[r²SCAN+D3(BJ)] monoclinic Au2Ba4AsP [P2/m, no. 10], Si_{P}, 1 in every 4 substituted: M_tot per cell = 1 Bohr magnetons, highest spin moment of any atom = 0.576 Bohr magnetons
[r²SCAN+D4] monoclinic ordered Cs0.4Li0.6I [C2/m, no. 12], Te_{I} (3-fold site), x_Te = 20%: M_tot per cell = 1 Bohr magnetons, highest spin moment of any atom = 0.490 Bohr magnetons